Calculated properties

According to r²SCAN+rVV10, ErHCl (space group R-3m) has a reflection dip wavelength λ_dip of 450 nm and a reflectance at the local minimum of the reflection spectrum of 27 %.
According to r²SCAN, Ac3Cu2RuO9 (space group C2/m) has an enthalpy of formation of -2.4 eV per atom.
At the r²SCAN level, Ta3Ag (space group Cmmm) shows an interband imaginary permittivity ε″ at 3 eV of 12 and an interband imaginary permittivity ε″ at 5 eV of 12.
At the r²SCAN level, K4NaU3O12 (space group Im-3m) shows an electronic density of states at the Fermi level N(EF) of 0.52 per eV per atom.
According to r²SCAN+U+rVV10, CsMnRhCl6 (space group P312) has a mean Bader effective charge QB of Cs of 0.90 e, a mean Bader effective charge QB of Mn of 1.45 e, a mean Bader effective charge QB of Rh of 1.04 e and a mean Bader effective charge QB of Cl of -0.56 e.
At the r²SCAN+rVV10 level, CuMg2InSe4 (space group Cm) shows a modulus of the indium nuclear quadrupole coupling e²Qq/h of 117 MHz and a highest-frequency In NQR line of 19.4 MHz.
According to r²SCAN+rVV10, PuTe2 (space group P4/nmm) has an electronic density of states at the Fermi level N(EF) of 0.96 per eV per atom.
According to r²SCAN, Ho2Co12P7 (space group P-6) has an electronic density of states at the Fermi level N(EF) of 0.40 per eV per atom.
According to r²SCAN+rVV10, C10H22O2Sn (space group P-1) has a ratio of bulk modulus to shear modulus of 1.84, a longitudinal acoustic velocity of 3.19 km s⁻¹, a transverse sound velocity of 1.79 km s⁻¹, a mean acoustic wave velocity of 2.00 km s⁻¹, a characteristic Debye temperature Θ of 292 K and a minimum lattice thermal conductivity of 0.91 W/m·K.
According to r²SCAN, Li2AuGe (space group F-43m) has a colour parameter L* of 76, a CIELAB red-green coordinate a* of 23, a CIE 1976 b* coordinate of 44 and a C* of 50.
According to r²SCAN, SrAgF4 (space group C2/m) has a hole effective mass at 19° from the normal to the ab plane of 9.1 m_0, an effective hole mass parallel to b of 24 m_0 and a valence-band hole effective mass at an angle of 19° to a of 47 m_0.
According to r²SCAN+rVV10, AsN2Se2 (space group C2/m) has a mean Bader effective charge QB of As of 0.66 e, a mean Bader effective charge QB of N of -0.01 e and a mean Bader effective charge QB of Se of -0.32 e.